α-LiGaO2 was studied in PET-OMat-S (machine-learned potential) (remark: without LO-TO splitting), where its highest optical phonon frequency at Γ equals 559 cm-1.